First-principles data

Task: estimate the DFT-HSE06 result for Ge replacing Ga in Mg9InGa2 (#123) (25% Ge).
Answer: DOS within ~0.4 eV of EF 0.338 states/eV per atom

Task: estimate the r2SCAN+SOC result for As replacing Ir in A15 V3Ir (1 in 8).
Answer: DOS within ~0.4 eV of EF 0.760 states/eV per atom

Task: estimate the DFT (LDA) result for As substituting for S (site 1 of 4) in Hf4S4Se3Te (P3m1) (1 in 12).
Answer: DOS within ~0.4 eV of EF 0.190 states/eV per atom

Q: What does TM give for neutral Ag on the Au site (site 2 of 2) in Au6AgSn (#187) (24-atom cell) (remark: doubtful)?
A: The DOS within ~0.4 eV of EF is 0.284 states/eV per atom.

Q: What does rev-vdW-DF2 give for Au substituting for Cu (site 4 of 4) in Ag2Cu2Al (P3m1) (6.25% Au)?
A: The DOS within ~0.4 eV of EF is 0.274 states/eV per atom.

Task: estimate the SOGGA result for a neutral P self-interstitial in antimony monophosphide (#2) (36-atom cell).
Answer: DOS within ~0.4 eV of EF 0.227 states/eV per atom

Task: estimate the DFT-PBEsol result for Ni2In3Sn (#224) (remark: doubtful).
Answer: DOS within ~0.4 eV of EF 0.476 states/eV per atom and enthalpy of mixing ΔH_mix from the Fm-3m end members NiSn2 and NiIn2 -11.88 meV/atom

Q: What does optPBE-vdW give for Hf5Sb3 (Fmmm)?
A: The DOS within ~0.4 eV of EF is 0.487 states/eV per atom.